Calculated properties

[r2SCAN] Mg diffusion along the Σ3 (111)[1-10] symmetric tilt grain boundary in bcc Mo (remark: this method missed its lab check): energy barrier for migration along [11̄0] of the pair formed by Mg on a Mo site and a Mo vacancy = 1.71 eV, energy barrier for migration along [112̄] of the pair formed by Mg on a Mo site and a Mo vacancy = 1.71 eV, migration energy of the Mg interstitial or interstitialcy along [11̄0] = 1.73 eV, migration energy of the Mg interstitial or interstitialcy along [112̄] = 1.73 eV